Computed values

MACE-MPA-0 (machine-learned potential) predicts that SnSi2Ge3 (I-4m2) has an elastic constant C44 of 33.74 GPa.
GGA-PBE predicts that Hf4Ru2BN (P-3m1) has a volume of 15.4 Å³/atom.
r²SCAN gives Ni2CoIn3 (Cmmm) an energy of formation of -0.10 eV/atom.
GGA-PBE gives SnSi7C8 (R3m) (-1% uniaxial strain along [11-20]) a volume of 11.1 Å³/atom.
PBEsol+D3 predicts that B1 ZnO has a calculated band gap of 1.23 eV. Experimentally, ZnO (phase not stated) has a band gap of 3.44 eV (4 K, direct).
r²SCAN predicts that MgCd4ZnTe6 (Cm) (+0.5% equibiaxial strain in (001)) has a longest distance from Zn to its first shell of neighbours of 2.714 Å.
GGA-PBE predicts that MgCo2Sn2S2 (C2/m) (under biaxial strain of -4.5% in the (001) plane, other dimensions fixed) has a calculated band gap of 0.00 eV.
LDA predicts that Cd3MnO4 (Pm-3m) (-4.5% strain applied along the [001] axis) has a net moment of 0.00 μB/atom.
GGA-PBEsol gives InFe2GaO6 (P-3m1) (ferromagnetic) a density of states within about 0.2 eV of the Fermi level of 0.600 states/eV per atom, a spin polarisation near the Fermi level of -83.27 % and a largest spin moment on one atom of 2.311 μB.
rev-vdW-DF2 gives GaB3N2As2 (Pmm2) (remark: doubtful: the gap is so narrow that the bands may be inverted) a mean electron mass of 0.46 m_e.
GGA-PBEsol gives HgSnS2 (P4/mmm) an energy of formation of -0.28 eV/atom.
GGA-PBE gives VTaO4 (P-4m2) (remark: doubtful: the gap is so narrow that the bands may be inverted) a mean electron mass of 1.25 m_e.
PET-OMat-S (machine-learned potential) gives TaWSe8 (P422) an elastic constant C11 of 43.76 GPa, an elastic constant C12 of 56.49 GPa, an elastic constant C13 of 19.77 GPa, an elastic constant C33 of 129.9 GPa and an elastic constant C44 of 20.30 GPa.
r²SCAN predicts that tetragonal Mo2B (I4/mcm) (-2% equibiaxial strain in (001)) has a strain normal to the (001) plane of 1.896 %.
BLYP predicts that Bi2FeAlO6 (R3) has a largest spin moment on one atom of 3.719 μB.
PET-OMAD-S (machine-learned potential) gives InGaAlP3 (Imm2) an energy of formation of -0.38 eV/atom.
PET-OMat-S (machine-learned potential) predicts that FeSi-type OsSi (P213) (remark: without LO-TO splitting) has a top optical phonon of 468 cm-1.
r²SCAN gives chalcopyrite AgGaTe2 a hole mass (harmonic mean over directions) of 0.160 m_e.
GGA-PBEsol predicts that Ba2ZrSnO6 (P4/mmm) (at 8 GPa, started as P4/mmm) has a volume of 13.7 Å³/atom.
GGA-PBEsol predicts that NiAuPd2In2 (P3m1) has an energy of formation of -0.35 eV/atom.
WC predicts that CrHg6 (Fm-3m) has a density of states within about 0.2 eV of the Fermi level of 0.540 states/eV per atom, a spin polarisation near the Fermi level of 17.82 % and a largest spin moment on one atom of 3.796 μB.
SevenNet-0 (machine-learned potential) predicts that InGa3Al2N6 (P3m1) has an energy of formation of -0.68 eV/atom.
r2SCAN+rVV10 predicts that Ga3B5N6P2 (P3m1) (lattice fixed to that of Al3B5N6P2) has a mean distance to the nearest neighbour of 1.715 Å and a mean distance from the Ga site to its 3 nearest neighbours of 1.724 Å.
GGA-PBEsol predicts that Ba3Zr2TiO9 (P4/mmm) (-0.5% strain applied along the [110] axis) has an energy relative to the unstrained cell of 0.295 meV/atom and a uniaxial stress, positive in tension of -1.255 GPa.